With PBE+D3(BJ), we obtain for ordered W0.5Mo0.5Se2 [P-3m1, No. 164] (ε_biax = +1.5% in the (0001) plane) an energy relative to the unstrained cell of 5.907 meV/atom and a mean in-plane stress, positive in tension of 3.220 GPa.
As measured, Al (Fm-3m) has a bulk modulus of 70 GPa (approximate). Calculations on dhcp Al [P63/mmc, No. 194] (P63/mmc starting geometry) with SevenNet-l3i5 (machine-learned potential) yield a bulk modulus of 75 GPa.